Calculated properties

| Formula | Case | Method | Remark | Classical electron capture barrier at charge 0 from the configuration coordinate diagram [eV] | E_b (Marcus), electron capture, q = 0 [eV] | Classical barrier to hole trapping by the defect in charge state -1, from configuration-coordinate curves [eV] | Marcus barrier height for hole trapping at the defect with charge -1 [eV] |
|---|---|---|---|---|---|---|---|
| α-Ge | Bi–C defect pair (Bi_Ge–C_Ge), spin magnetic moments of 1 and 0 μB in charge states 0 and -1, respectively | DD-r2SCAN | from an extrapolated curve; such barriers missed their lab check, and real ones can be far lower | 0.00 | 0.00 | 0.38 | 0.64 |